DFT results

DFT (r2SCAN) predicts that CuAgCd2Ga2Se6 (space group P1) has an average distance between Cu and its 4 nearest neighbours of 2.428 Å.